DFT results

Within harmonic transition-state theory on r2SCAN+rVV10//rev-vdW-DF2, the formation of MoO2Br* and NH* from MoO2(NH)Br* on the Mo/N-terminated (001) facet of β-phase Mo2N (remark: the same calculation in rev-vdW-DF2 missed its lab check on barriers) is found to have a log10 of the backward rate constant in s⁻¹ (300 °C, per site at unit coverages) of 4.8.